crystal, system, functional, remark, "trap energy E_T − E_V for the +1/-1 transition, with respect to the a-InGaZnO4 valence band [eV]"
hydrogen interstitial close to the amorphous SiO2/amorphous InGaZnO4 interface, "depth of 1.9 Å in amorphous InGaZnO4 from interface 2, 1 O neighbor(s) in charge state +1, 1 O neighbor(s) in charge state -1", TASK, "one site in one model; the glass itself may hold the carrier; the H stays a proton, with its electrons on the stack's own atoms; the same calculation in HSE06 missed its lab check", 2.44